According to MGGAC, Cr₃WB₄ in Pc, monoclinic (+2.4% (001) biaxial strain, out-of-plane dimension fixed) has a density of states within about 0.4 eV of the Fermi energy of 0.575 states/eV per atom.
According to PET-OMat-S (machine-learned potential), Sr₂CuPd₃P₄ in P4̄m2, tetragonal has a single-crystal elastic constant C44 of 46.90 GPa, an isotropic Poisson ratio (VRH) of 0.323, a longitudinal wave velocity of the polycrystalline aggregate of 4.783 km s⁻¹, a transverse elastic wave velocity in the polycrystal of 2.446 km s⁻¹ and a Debye temperature from elastic wave velocities of 310.3 K.